r²SCAN+rVV10 shifted to the HSE06 gap gives C8H12O6P2 (space group P21/c, monoclinic) a refractive index n for 589 nm light polarised at 48° to the c axis of 1.64, an index of refraction for b-polarized light (589 nm) of 1.67 and a refractive index n at 18° from [100] (λ = 589 nm) of 1.81.
r²SCAN shifted to the HSE06 gap gives Ag2S2O7 (space group P-1, triclinic) a refractive index n for 589 nm light polarised at 30° to the c axis of 1.73, a refractive index n at 28° from [100] (λ = 589 nm) of 1.73 and a n (λ = 589 nm, E at 35° to b) of 1.74.
r²SCAN shifted to the HSE06 gap predicts that ordered Ge0.5Si0.5 (space group P-3m1, trigonal) has an index of refraction at 589 nm for light polarized perpendicular to the c-axis of 3.93 and a refractive index for 589 nm light polarised parallel to the c-axis of 4.22.
r²SCAN shifted to the HSE06 gap gives MgSO3 (space group R-3, rhombohedral) an index of refraction at 589 nm for light polarized perpendicular to the c-axis of 1.72 and a refractive index for 589 nm light polarised parallel to the c-axis of 1.71.